Crystal  Space group  System  Method  Remark  Result
Si  Fd-3m  interstitial Hf at the Lomer edge dislocation, Burgers vector 1/2⟨110⟩, line along ⟨110⟩, glide plane (001), core structure: 5/7 ring, one defect per 15.4 Å of line  HSE06 on r2SCAN geometries  the same calculation in r2SCAN missed its lab check; may be much too strong, as the cell's other dislocations add to the shear; the crystal between the cell's cores is strongly sheared  defect–dislocation binding energy at E_F = E_V + 0.23 eV, positive for attraction 1.38 eV; defect–dislocation binding energy at E_F = E_V + 0.93 eV, positive for attraction 2.00 eV
carborundum (SiC)  P63mc  interstitial Li atom at the Si-type core of the Frank partial of vacancy character, 4H polytype, Burgers vector 1/4[0001], line along ⟨11-20⟩, fault plane (0001), lowest core structure found, one defect per 12.3 Å of line  HSE06 on r2SCAN geometries  the same calculation in r2SCAN missed its lab check in Si; the clean core has a lower form, which was corrected for  defect–dislocation binding energy at E_F = E_V + 0.59 eV, positive for attraction 1.38 eV; defect–dislocation binding energy at E_F = E_V + 2.27 eV, positive for attraction 1.42 eV
gallium monoarsenide (GaAs)  F-43m  substitutional C on the Ga site at the Ga core of a Lomer dislocation, Burgers vector 1/2⟨110⟩, line along ⟨110⟩, glide plane (001), core structure: 5/7 ring, one defect per 16.0 Å of line  r²SCAN  this method missed its lab check in Si; includes the potential of a charged line, which depends on the cell; the crystal between the cell's cores is strongly sheared  defect–dislocation binding energy at E_F = E_V + 0.24 eV, positive for attraction 2.16 eV; defect–dislocation binding energy at E_F = E_V + 0.37 eV, positive for attraction 2.16 eV